compound, system, method, remark, density [g/cm³]
glassy Ta4N, without spin, RPBE on rescaled r²SCAN cells, not checked against measurements; a learned potential made the glass, 15.05